compound, space group, functional, shear modulus G [GPa], elastic modulus [GPa]
AgCrP2S6, P312, r²SCAN, 19, 51